Computed values

formula	symmetry	system	functional	remark	result
Mg6Se5S	C2/m, monoclinic	Sb_{Mg} center	a hydrogen-like model (on r2SCAN's band mass)	a hydrogen-like estimate	defect's donor level by HSE06, below the conduction-band bottom 0.01 eV
BaGa2As2	P2/m	-	r2SCAN+rVV10	-	bulk modulus 55 GPa
(11-20)-oriented LiGeSbSe3 surface	P3m1, trigonal	-	HSE06, as a correction to r2SCAN+rVV10	-	ionisation energy by HSE06 4.88 eV; electron affinity by HSE06 3.92 eV
Mn2Ga2Se5	P-3m1, trigonal	-	r2SCAN+rVV10	-	magnetic moment 0.00 μB/atom
(011)-oriented VW surface	Cmmm, orthorhombic	-	r2SCAN	-	surface energy 3.61 J/m2
spinel cadmium indium selenide	-	-	r2SCAN	-	energy of the cheapest swap of two unlike atoms 0.39 eV
(103)-oriented NiPtAl2 surface	P4/mmm, tetragonal	NM calculation	r2SCAN	-	surface energy 1.63 J/m2
Sc3Te2S2	R-3m	-	the RPA on formation and cohesion (on r2SCAN's orbitals)	-	formation energy by the RPA -1.67 eV per atom; cohesive energy by the RPA 4.77 eV per atom
Sr2Pd6As	Fm-3m	-	r2SCAN	-	volume 19.2 Å³/atom
(011)-oriented ZrIrAl surface	Amm2, orthorhombic	slab: large	r2SCAN	-	adsorption energy of H by r2SCAN -0.935 eV
monoclinic tridymite (silica)	Cc, monoclinic	N_{i} center	r2SCAN	-	change of the cell's net moment with one N atom added 1 μB
Cd2Ga2O5	R3m, rhombohedral	-	r2SCAN	-	formation energy -1.54 eV/atom
HgNi2Se3	P-3m1, trigonal	-	r2SCAN+rVV10	-	density 8.24 g/cm³; energy above competing phases -28 meV/atom; cohesive energy 3.46 eV/atom; states at Fermi level 0.19 per eV per atom
Ag16Ge7RuO24	P1, triclinic	-	HSE06	-	volume 14.8 Å³/atom
(131)-oriented Ta3SiC surface	Cmcm, orthorhombic	-	r2SCAN	-	surface energy 2.46 J/m2
cubic pyrochlore lead pyrotantalate	-	-	the study of doping limits (r2SCAN, against HSE06's band edges)	-	n-type doping limit below the conduction-band bottom 1.20 eV; p-type doping limit above the valence-band top 2.31 eV
Hf4ZrMnSb2	I4/mcm	-	r2SCAN	-	bulk modulus 118 GPa
Sc3AsTe3	I4132, cubic	-	r2SCAN	-	volume 26.9 Å³/atom
HfPt5Si	P4/mmm, tetragonal	-	r2SCAN	-	shear modulus 93 GPa; Young's modulus 247 GPa
barium orthostannate	P4/mmm, tetragonal	-	HSE06	-	calculated least direct gap 3.21 eV
Ba3Bi2O8	R-3m, rhombohedral	-	derived from a search for surface states (r2SCAN)	may differ on a face or cut of like energy; the crystal distorts in a learned potential	share of the crystal's semilocal gap that the face keeps 79 %
Ba2Fe2OS2F2	I4/mmm, tetragonal	carriers: holes	HSE06	without spin-orbit coupling	hole mass in HSE06, in the lightest direction 5.34 mₑ; assured density-of-states mass of the holes in HSE06 11.13 mₑ; complexity factor of the holes in HSE06 2.4; assured complexity factor of the holes in HSE06 2.3; least vertical distance from the holes' band to the next, near its edge, in HSE06 0.00 eV
CuGa2Te4	I-4, tetragonal	-	r2SCAN+rVV10	-	density 5.91 g/cm³; energy above competing phases 38 meV/atom; cohesive energy 3.15 eV/atom; states at Fermi level 0.51 per eV per atom
orthorhombic silicon diselenide	-	-	r2SCAN+D4	-	magnetic moment 0.00 μB/atom